DFT results

Ru1 Sn1 Ti1 V1 (No. 216) | MACE-MPA-0 (machine-learned potential) | bulk modulus: 173 GPa
Ba2Ag2NiO2Se2 (I4/mmm), Sb substituting for Se, 1 in 8 | r²SCAN+rVV10 (remark: doubtful: the cells may be in different spin or electronic states, so their differences needn't come from the stated change) | net spin moment of the cell: 6.064 μB
Al2 Fe3 Si3 (No. 2), substitutional sodium on the iron site (NaFe) (8-fold site), 1 in 18 | DFT (r2SCAN) (remark: doubtful) | net spin moment of the cell: 1 μB | largest spin moment on one atom: 1.076 μB
Pb6STe2Se3 (C2/m) | DFT-PBEsol | formation energy: -0.47 eV per atom
Nb3CN2 (P-6m2), P substituting for N (site 2 of 3), 1 in 16 | r²SCAN+D3(BJ) | substitution energy: 2.82 eV
Al3 Co1 Sc2 (No. 194), neutral antisite cobalt on the scandium sublattice (CoSc), 36-atom cell | DFT (r2SCAN) (remark: doubtful: the cells may be in different spin or electronic states, so their differences needn't come from the stated change) | density of states within about 0.4 eV of the Fermi level: 0.556 states/eV per atom
Mo3 Nb2 Ti1 (No. 38) | r²SCAN+D3(BJ) | calculated band gap: 0.00 eV
O2 Te1 (No. 19), substitutional manganese on the tellurium site (MnTe), 1 in 8 | DFT (r2SCAN) | net spin moment of the cell: 3 μB | largest spin moment on one atom: 2.669 μB